1. hexagonal Ru (P63/mmc, No. 194), Re substituting for Ru at the basal ⟨a⟩ edge dislocation, slip vector 1/3⟨11-20⟩, slip plane (0001), line sense along ⟨1-100⟩, linear defect density 1 per 9.3 Å: GGA-PBEsol nearest-neighbor distance of Re in the bulk 2.63 Å, Löwdin partial charge of Re in bulk material 0.22 e